SbSc4Te4 (001) surface [C2/m], top layer Te, then Sc, Te and Sc / r²SCAN+rVV10 / change in distance of the outermost Te atoms from the slab midplane on relaxation: 0.06 Å
MgFe2O4 [Cmcm], (100) surface, ending in MgFe2O4 over MgFe2O4, from the bulk band edges / DFT-HSE06 / CBM depth below vacuum: 4.09 eV
Gd2O14S2Te2Zn [P-1], neutral zinc vacancy defect, at the Zn-rich extreme / DFT-r2SCAN / energy of formation: 6.70 eV
WSb2O6 [P-1], (001) surface, ending in 4 O over 4 Sb / DFT-r2SCAN / direction-averaged surface stress (tensile positive): -0.1 N/m
NbSiAs [P4/nmm], (101) surface, ending in As over Si / DFT-r2SCAN / direction-averaged surface stress (tensile positive): 1.9 N/m
AgF6Ti (01-1) surface [P-1], top layer F, then 2 F, from the bulk band edges / DFT-r2SCAN / valence band maximum below the vacuum level: 8.99 eV
GaNa3S3 (100) surface [P2_1/c], top layer S, then Na / DFT-r2SCAN / change in distance of the outermost S atoms from the slab midplane on relaxation: -0.04 Å
Be2Ge2As3P [C2], (110) surface, ending in half a plane of As over Be, from the bulk band edges / DFT-HSE06 / CBM depth below vacuum: 3.68 eV